{"formula": "rock-salt ScS", "xc": "PBEsol", "compression modulus [GPa]": 111}
{"formula": "GaB2P3", "sg": "P3m1", "xc": "PBE", "compression modulus [GPa]": 115}
{"formula": "SiC", "sg": "P-6m2", "xc": "PBEsol", "compression modulus [GPa]": 200, "experiment": "SiC (3C, F-43m): bulk modulus 227 GPa (Raman)"}
{"formula": "LuCo3B2", "sg": "P6/mmm", "xc": "PBEsol", "compression modulus [GPa]": 235}